Computed values

We ran HSE on a tetragonal Li4SSe(101) slab (space group P4/mmm) (6.7 Å thick film) and found that its valence band maximum below the vacuum level is 5.23 eV.

When the (11-20) surface of Ba2SeTe (space group R-3m) (19.0 Å film) is calculated with r²SCAN+SOC (remark: doubtful: it includes the strain energy of another functional's geometry), the surface formation energy is 0.60 J m-2.

When a neutral vanadium vacancy (Vac(V)) (site 4 of 5) in orthorhombic V11Mo (space group Immm) (24-atom cell, Mo-rich growth conditions) is calculated with GGA-PBEsol, the ΔEf is 3.00 eV.

When a neutral Se vacancy (V(Se)) in tetragonal Cd4MnSe4Te (space group I-4) (supercell size: 30 atoms, reference: pure elements) is calculated with GGA-PBEsol, the ΔEf is 2.76 eV.

When As incorporated on the Se sublattice (As(Se)) in orthorhombic WSeTe (space group Pmmn) (substitution level 1/8) is calculated with HSE (remark: doubtful: it includes the strain energy of another functional's geometry), the substitutional energy is 1.56 eV.

When a (001)-oriented film of La2Au4Ag3 (film thickness ~7 Å, plane indexed on the ordered lattice, Cu replacing the outermost Au atoms) is calculated with r²SCAN, the work function is 3.33 eV.

When H incorporated on the N sublattice (H(N)) in trigonal molybdenum mononitride (space group P3m1) (substitution level 1/18) is calculated with r²SCAN+SOC (remark: doubtful: it includes the strain energy of another functional's geometry), the substitutional energy is 0.26 eV.

When RhCo6Pt (space group P4/mmm) is calculated with r²SCAN, the density of states N(E) averaged over approximately EF ± 0.4 eV is 0.815 states/eV per atom, the degree of spin polarisation around EF is -66.12 % and the largest local spin magnetic moment μ_spin is 2.030 μB.

When Al incorporated on the Ga sublattice (Al(Ga)) in tetragonal MnRh2Ga (space group P4/mmm) (substitution level 1/8) is calculated with r²SCAN, the density of states N(E) averaged over approximately EF ± 0.4 eV is 0.472 states/eV per atom, the degree of spin polarisation around EF is 44.20 %, the M_tot per cell is 35.6 μB and the largest local spin magnetic moment μ_spin is 3.931 μB.

We ran GGA-PBEsol on a neutral Ti vacancy in HfTiFe2Ir2Ga2 (space group P-4m2) (32-atom cell) and found that its density of states N(E) averaged over approximately EF ± 0.4 eV is 0.482 states/eV per atom, its degree of spin polarisation around EF is -26.50 %, its M_tot per cell is 3.607 μB and its largest local spin magnetic moment μ_spin is 1.322 μB.

We ran MACE-MPA-0+D3(BJ) (machine-learned potential) on La substituting for Ba in Ba2PbB6O12 (space group R-3) (1 in 4) and found that its substitutional energy is -1.14 eV.

We ran HSEsol on a tetragonal MgSnBi2(110) slab (space group I-42d) (14.2 Å thick film) and found that its computed band gap is 0.56 eV.

We ran SevenNet-0+D3(BJ) (machine-learned potential) on triclinic In8BiAs9 (space group P1) (near configuration) and found that its E_int of the pair (< 0 for attraction) is -0.004 eV.

When a neutral Ta vacancy (V(Ta)) (site 1 of 2) in monoclinic YScTa2O8 (space group P2) (supercell of 24 atoms) is calculated with r²SCAN, the average outward relaxation of the first-neighbor shell around the defect is 0.257 Å and the largest atomic shift in the host crystal is 0.767 Å.

We ran r²SCAN+SOC on In substituting for Sn (site 3 of 4) in TaSn4S7Se3 (space group P3m1) (1 in 12) and found that its density of states N(E) averaged over approximately EF ± 0.4 eV is 0.212 states/eV per atom.

We ran r²SCAN on In8Ga8SiP11Sb4 (space group P3m1) and found that its unit-cell parameter a is 8.178 Å and its c-axis lattice parameter is 13.86 Å.